Calculated properties

HfMo2VC4 (No. 139) by r2SCAN+D3(BJ)-ATM+SOC => N(E) within ~0.2 eV of EF 0.517 states/eV per atom